Calculations on RbLiSbCl6 in P312 with r²SCAN+rVV10 yield a magnetic moment of 0.00 μ_B/atom.